Simulation summary

Crystal & Symmetry & Case & Method & Remark & Result \\
\hline
tetragonal Ti$_{5}$Ru$_{3}$ intermetallic & P4/mmm & - & SCAN & doubtful: it includes the strain energy of another functional's geometry & formation energy -0.69 eV per atom \\
Mg3ZnV2O8 & R-3m & +2.4% uniaxial strain along [0001], other dimensions held & MACE-MPA-0 (machine-learned potential) & - & energy relative to the unstrained cell 4.883 meV/atom; uniaxial stress, positive in tension 5.908 GPa \\
In4P3Bi & I-42m & - & PBEsol & - & shear modulus (Hill average) 25.98 GPa; Young's modulus (Hill average) 67.54 GPa; elastic constant C11 79.56 GPa; elastic constant C12 44.51 GPa; elastic constant C13 44.94 GPa; elastic constant C33 78.54 GPa \\
monoclinic Sr$_{2}$Mg$_{2}$SiGa & P2$_{1}$/m & - & r2SCAN & - & mean distance from the Ga site to its 4 nearest neighbours 2.867 Å \\
monoclinic C$_{5}$H$_{5}$BrIN & P2$_{1}$/m & - & HSE06+D3 & - & mean distance from the Br site to its first shell of neighbours 1.867 Å \\
rhombohedral Y$_{5}$As (yttrium arsenide) & R$\bar{3}$m & - & r2SCAN+D3(BJ)-ATM & - & formation energy -0.48 eV per atom \\
monoclinic La$_{3}$B$_{2}$C$_{2}$N$_{2}$ & C2/m & - & LDA & doubtful: it includes the strain energy of another functional's geometry & formation energy -0.85 eV per atom \\
hexagonal SrPd$_{3}$Au$_{2}$ intermetallic & P6/mmm & - & LDA+SOC & - & density of states within about 0.2 eV of the Fermi level 0.627 states/eV per atom \\
C4H8N10O8 & P-1 & +1.6% biaxial strain in the (010) plane & HSE06+BSE & - & binding energy of the lowest direct exciton 2.206 eV; energy of the lowest bright exciton 2.176 eV \\
Cd4GeSTe4 & I4mm & - & SevenNet-0 (machine-learned potential) & - & formation energy -0.34 eV per atom \\
cubic NbNi$_{2}$ intermetallic & Fd$\bar{3}$m & -0.8% biaxial strain in the (001) plane & r2SCAN & - & density of states within about 0.2 eV of the Fermi level 1.643 states/eV per atom; energy relative to the unstrained cell 1.656 meV/atom; mean in-plane stress, positive in tension -2.518 GPa \\
orthorhombic PdSn$_{3}$ intermetallic & Cmce & -1% biaxial strain in the (001) plane & PBEsol & - & density of states within about 0.4 eV of the Fermi level 0.363 states/eV per atom; energy relative to the unstrained cell 2.100 meV/atom; mean in-plane stress, positive in tension -1.355 GPa \\
Ti3Fe8Al & P3m1 & - & MACE-MPA-0 (machine-learned potential) & without LO-TO splitting & highest zone-center phonon 281 cm⁻¹ \\
Al5N2PAs2 & R3m & - & MS0 & - & density of states within about 0.2 eV of the Fermi level 0.035 states/eV per atom \\
orthorhombic AgC$_{6}$F$_{5}$ & Cmcm & +1.12% shear strain between [001] and [100] & GW (G0W0@r2SCAN) & - & calculated band gap 5.00 eV \\
rhombohedral ordered PbSe$_{0.5}$Te$_{0.5}$ & R$\bar{3}$m & - & GFN1-xTB (tight binding) & - & volume 27.9 Å³ per atom \\
Y4CoRhPd & P2/m & - & HSEsol+SOC & - & density of states within about 0.4 eV of the Fermi level 0.413 states/eV per atom \\
rhombohedral CS$_{14}$ & R$\bar{3}$m & at 0.5 GPa & rev-vdW-DF2 & - & electron effective mass 0.50 electron masses \\
trigonal RaSr$_{2}$Hg$_{6}$As$_{6}$ (radium strontium mercury arsenide) & P$\bar{3}$1m & - & PET-MAD-S 1.6 (machine-learned potential) & - & bulk modulus 45 GPa \\
tetragonal VMnPd$_{6}$ intermetallic & P4/mmm & - & PBEsol+SOC & - & calculated band gap 0.00 eV \\
K4Ta3NbO12 & Im-3m & +2% biaxial strain in the (111) plane & HSE06 & - & calculated smallest direct gap 3.197 eV; energy relative to the unstrained cell 11.49 meV/atom; mean in-plane stress, positive in tension 7.399 GPa \\
monoclinic BaAg$_{2}$SiS$_{3}$Se & P2$_{1}$ & - & HISS & doubtful: it includes the strain energy of another functional's geometry & energy relative to the Cm order -0.042 meV/atom \\
orthorhombic Cu$_{2}$HgSiS$_{4}$ & Pmn2$_{1}$ & - & PBEsol & - & formation energy -0.44 eV per atom \\
trigonal HgMg$_{2}$S$_{2}$Se & P3m1 & - & r2SCAN & - & calculated smallest direct gap 1.099 eV \\
rhombohedral NaDyO$_{2}$ (sodium dysprosium oxide) & R$\bar{3}$m & - & OFR2 & - & magnetic moment 1.25 μB per atom \\
Ta3Y2S6 & R32 & - & r2SCAN & - & volume 18.9 Å³ per atom \\
triclinic C$_{10}$H$_{15}$N$_{3}$O$_{8}$ & P1 & at 2 GPa & DD-RSH-CAM & - & calculated smallest direct gap 7.838 eV \\
MgCdGe2O4 & Pmm2 & - & TASK & doubtful & electron effective mass 1.20 electron masses \\
tetragonal Cs$_{5}$AuO$_{2}$Te & P4/mmm & - & r2SCAN & - & volume 39.3 Å³ per atom \\
2H-WTe$_{2}$ & - & on the lattice of ReTe2 & r2SCAN+rVV10 & - & mean distance to the nearest neighbour 2.750 Å; mean distance from the W site to its 6 nearest neighbours 2.750 Å \\
cubic NaTaO3 & Pm-3m & - & mTASK & doubtful & electron effective mass 0.43 electron masses \\
Pd2SbTe3 & P-3m1 & - & r2SCAN & - & volume 24.6 Å³ per atom \\